Simulation summary

Task: estimate the hybrid DFT (HSE06) result for AlGa5PAs2Sb3 (space group Pm, monoclinic) (remark: doubtful: it includes the strain energy of another functional's geometry).
Answer: mixing enthalpy with respect to Pm Ga6PAs2Sb3 and Pm Al6PAs2Sb3 7.825 meV atom⁻¹